First-principles data

| Compound | System | Method | Remark | Result |
|---|---|---|---|---|
| amorphous HfO2 with 6.7 OH per nm² | (cyclopentadienyl)tris(dimethylamido)hafnium adsorbed on a full inhibitor layer of methanesulfonic acid (bound by MeSO3H + OH* → CH3SO3* + H2O; 4.2 per nm²), less one molecule per cell,, 1.19 nm² cell | transition-state theory on HSE06-D3(BJ)//r²SCAN+rVV10 | not checked against measurements; one patch of a glass that a learned potential made; the reference layer relaxed to a lower form; with estimated vibrations | Arrhenius activation energy of molecular desorption (250 °C) 0.94 eV; log10 of the rate constant of molecular desorption in s⁻¹ (150 °C) 7.9; log10 of the rate constant of molecular desorption in s⁻¹ (250 °C) 10.1; log10 of the rate constant of molecular desorption in s⁻¹ (350 °C) 11.5 |
| θ-TaN(0001), with a full layer of NH in the places of the next N | butanethiol adsorbed, surface cell area 0.89 nm² | transition-state theory on optB88-vdW//r²SCAN+rVV10 | not checked against measurements; a structure isn't fully relaxed; its electronic state is in doubt | Arrhenius activation energy of molecular desorption (250 °C) 0.58 eV; log10 of the rate constant of molecular desorption in s⁻¹ (150 °C) 10.3; log10 of the rate constant of molecular desorption in s⁻¹ (250 °C) 11.6; log10 of the rate constant of molecular desorption in s⁻¹ (350 °C) 12.5; log10 of the rate constant of molecular desorption in s⁻¹ (450 °C) 13.1 |